DFT results

DFT-r2SCAN gives V_{In}[0] in Cu₂HfIn intermetallic (space group #225) (indium chemical potential at its upper limit) (remark: ends as Cu on In's site beside a vacancy of Cu) a unrelaxed formation energy of 2.79 eV and a change of net moment of 0.0 μB.
r2SCAN with HSE06 band edges gives O_{As} in ordered GaAs₀.₇₅P₀.₂₅ (space group #215) a transition level above valence band (+1/-1) of 0.91 eV and a transition level below conduction band (+1/-1) of 0.76 eV.
r2SCAN with HSE06 band edges gives S_{Cl} in KZn₂BO₃Cl₂ (space group #155) (remark: further charges may be stable) a unpaired electrons (charge 0) of 1 and a unpaired electrons (charge -1) of 0.00.
r2SCAN+rVV10 with HSE06 band edges gives Cl_{S} in barium trisulfide (BaS₃) (space group #113) (4e (0.18, 0.68, 0.48)) a zero phonon line (electron capture at charge 0) of 1.29 eV, a relaxation energy (electron capture at charge 0) of 0.48 eV, a mean phonon energy (electron capture at charge 0) of 30 meV, a lower bound on the Huang Rhys factor (electron capture at charge 0) of 15.8, a classical barrier to nonradiative capture (electron capture at charge 0) of 0.34 eV and an emission peak if radiative (electron capture at charge 0) of 0.81 eV.
DFT-HSE06 predicts that the (100) surface of potassium perbromate (KBrO₄) (space group #62) (O-terminated, with K beneath, from the bulk band edges) has an electron affinity of 2.80 eV.
DFT-r2SCAN predicts that the (100) surface of ordered Mg₀.₇₅Cd₀.₂₅O (space group #31) (O-terminated, with 2 Mg beneath, from the bulk band edges) has an ionization energy of 6.22 eV.
r2SCAN with HSE06 band edges gives Ge_{P} in silver phosphide (Ag₂P₃) (space group #12) (Wyck. 4i, x/a = 0.32, y/b = 0, z/c = 0.03) a transition level above valence band (0/-1) of 0.03 eV and a transition level below conduction band (0/-1) of 0.99 eV.
r2SCAN with HSE06 band edges predicts that V_{Sc} in ScBa₂O₃F (space group #107) has an emission width at 300 K (electron capture at charge -2) of 0.49 eV.
r2SCAN with HSE06 band edges gives Te on Zr's site in CaZr2TeO8 (space group Cmmm) (in the growth that favours it most) (remark: further charges may be stable) a formation energy with Fermi level in mid gap of 0.37 eV.
r2SCAN with HSE06 band edges predicts that Li on Mg's site in MgGa4O7 (space group C2/c) (remark: further charges may be stable) has a zero phonon line (electron capture at charge 0) of 2.86 eV, a relaxation energy (electron capture at charge 0) of 1.26 eV, a mean phonon energy (electron capture at charge 0) of 54 meV, a lower bound on the Huang Rhys factor (electron capture at charge 0) of 23.3, a classical barrier to nonradiative capture (electron capture at charge 0) of 0.51 eV and an emission peak if radiative (electron capture at charge 0) of 1.61 eV.
DFT-HSE06 predicts that migration of the F interstitial in zinc-blende boron nitride (singly negative) (remark: r2SCAN's barrier changed by -0.42 eV from the smaller supercell to the larger, so it may not be converged in the cell's size; r2SCAN's value in the smaller cell, where this and the later corrections are taken, differs from the larger cell's by 0.39 eV; this method missed its lab check) has a migration barrier (in all three dimensions) of 1.13 eV.
r2SCAN with HSE06 band edges gives Ga vacancy in GaAl2As3 (space group Cc) a zero phonon line (hole capture at charge -3) of 1.28 eV, a relaxation energy (hole capture at charge -3) of 0.10 eV, an emission peak if radiative (hole capture at charge -3) of 1.18 eV and an emission width at 300 K (hole capture at charge -3) of 0.17 eV.